DFT results

At the HSE06 on r²SCAN geometries level, an O atom (neighbours Ga at 1.82 Å (which has 4 O), In at 2.14 Å (6 O), In at 2.22 Å (5 O), In at 2.62 Å (5 O); 2.41 Å from the defect) at an O vacancy holding one H (charge +1; as H on metal; the missing O was bonded to 2 In and 1 Ga; nearest metals Ga at 1.8 Å, In at 2.0 Å, In at 2.4 Å, Zn at 3.2 Å and Zn at 3.3 Å) in InGaZnO$_{4}$ (amorphous, quench rate = 3 K/ps) (remark: such values missed their lab check; a learned potential made the glass; the sign means little, as η is near 1) shows a ¹⁷O NMR quadrupolar coupling parameter C_Q of -3.07 MHz and an EFG asymmetry parameter η of 0.99.
According to optB88-vdW//r²SCAN+rVV10, a full inhibitor layer of butylphosphonic acid (bound by BuPO3H2 + OH* → PC4H10O3* + H2O) on a-WO$_{3}$ with 4.1 OH/nm² (W native oxide model) (1.46 nm² supercell, coverage of 1.4 molecules/nm²) (remark: r2SCAN+rVV10 missed its lab check on layers' densities and losses; one more molecule would fit; one patch of a glass that a learned potential made) has a mean ΔE$_{rxn}$ per molecule of -1.28 eV and a reaction energy for refilling the vacancy left by the most weakly bound molecule of -1.24 eV.
At the optB88-vdW//r²SCAN+rVV10 level, the reaction Si2H6 → SiH2(SiH3)* + H* (opening one of the surface's Si-O bonds) on dried amorphous SiO2, with strained, exposed Si and 1.4 free OH per nm² (1.45 nm² cell) (remark: r2SCAN+rVV10 missed its lab check on barriers; a lower, reacted state exists; one patch of a glass that a learned potential made; the slab has a lower form) shows a transition-state energy relative to the adsorbed state of 0.45 eV.
According to hybrid DFT (HSE06), the F–F complex (F$_{i}$–F$_{O}$) in monoclinic HfO$_{2}$ (lowest-energy configuration for each charge state) (remark: not checked against measurements) has a change in defect formation energy at -1.5% volumetric strain under hydrostatic deformation, charge state 0 of 20 meV, a change in defect formation energy at +1.5% volumetric strain under hydrostatic deformation, charge state 0 of -16 meV, a formation energy at -2% (001) biaxial strain relative to the unstrained crystal, q = 0 of -39 meV, a formation energy at +2% (001) biaxial strain relative to the unstrained crystal, q = 0 of -26 meV, a strain-induced shift in formation energy for charge state q = 0, uniaxial stress along [100], ε = -1% of -42 meV and a strain-induced shift in formation energy for charge state q = 0, uniaxial stress along [100], ε = +1% of 29 meV.
According to r²SCAN+rVV10, Rh adatom on freestanding pristine 1H-MoS$_{2}$ monolayer, biaxially stretched by 6% (remark: not checked against measurements) has an out-of-plane migration barrier through the layer, starting at the deepest site of 1.35 eV.
According to transition-state theory on optB88-vdW//r²SCAN+rVV10, the reaction O-H* + Mo(PhEt)2 → O-Mo(PhEt)(PhEt·H)* (Mo(PhEt)2 = bis(ethylbenzene)molybdenum) at a full inhibitor layer of ethanol (bound by EtOH + OH* → C2H5O* + H2O; 5.4 per nm²), less one molecule per cell, on a-Al$_{2}$O$_{3}$ with a surface OH coverage of 7.2 per nm² (cell footprint 1.11 nm², gas pressure set to 10 Pa) (remark: not checked against measurements; a spectator ligand has slipped on or left its metal; an unconfirmed saddle; crowded by its periodic images; one patch of a glass that a learned potential made; the slab has a lower form; with estimated vibrations) has a log10 k$_{fwd}$ (k$_{fwd}$ in s⁻¹, adsorbed reactant) at 250 °C of -11.6.
At the PBE0-D3(BJ)//ωB97X-D3(BJ) level, the CFBr$_{2}$⁺ + Cl + 2e⁻ channel in electron ionization of gaseous CFClBr$_{2}$ shows a thermochemical reaction threshold ΔE(0 K) of 11.12 eV.
According to ωB97M-V//ωB97X-D3(BJ), the gas-phase dissociation Hf(CF3)(OMe)3⁻ → Hf(CF3)(OMe)2 + OCH3⁻ (remark: not checked against measurements; the ion is at best metastable; a dipole-bound anion wouldn't show in this basis) has a ΔE$_{diss}$(0 K) of 3.97 eV.
According to r²SCAN-D4/SMD//B3LYP-D4, the aqueous-phase reaction of HF plus H$_{3}$O⁺ with the yttrium silicate model cluster Y(OH)$_{2}$(H$_{2}$O)–OSi(OH)$_{3}$ that breaks the Y–O bond (with 3 extra waters treated explicitly, 1 mol L⁻¹ preassembled etchant, metal first coordinates the incoming group) (remark: this method missed its lab check; in ωB97M-V/SMD it lies below a neighboring minimum, so is no barrier from that side; includes the metal's uptake of water; the metal may hold too few waters; forms with a further bridge, which can be much lower, were left out) has a free energy at 25 °C of the second activated complex (2 hydrogen transfers) relative to the sum of the individual reactant free energies of -148.8 kJ mol⁻¹ and a ΔG‡ for Y-O bond cleavage via TS3 measured from the separated reactants at 25 °C of -125.4 kJ mol⁻¹.
According to r²SCAN+rVV10, the etch step (*N)2SnF2 + HCl(g) → (*N)SnClF2 + *NH (HCl breaking the Sn-N back bond; once the site has reacted with 1 HF; Sn in place of the reacting Si atom; the site also has a dative bond to *NH2) on β-Si$_{3}$N$_{4}$(0001) (NH$_{2}$: 6.0 nm⁻², NH: 6.0 nm⁻²) (computational cell spanning 1.50 nm² in the surface plane) (remark: not checked against measurements; other bonds change too) has a relative energy of the product at the best site found (separated reactants as zero) of -1.31 eV.
At the r²SCAN with semicore states level, a Zn atom (bonded to 4 O at 1.91 to 2.11 Å) in amorphous In-Ga-Zn oxide (In:Ga:Zn = 1:3:2) (defect-free, quenched sample 5) (remark: such values missed their lab check; a learned potential made the glass) shows a ⁶⁷Zn quadrupolar coupling constant C_Q of 23.4 MHz.
At the transition-state theory on rev-vdW-DF2//r²SCAN+rVV10 level, Mo(C6H6)2 adsorbed on clean ruthenium (0001) surface (cell footprint 1.01 nm², gas pressure set to 10 Pa) (remark: this method missed its lab check on desorption; a structure isn't fully relaxed; crowded by its periodic images; the adsorbed molecule has a nearly broken bond) shows a log10 of the equilibrium fractional coverage by the intact molecule at 250 °C, ignoring reactions of 0.0.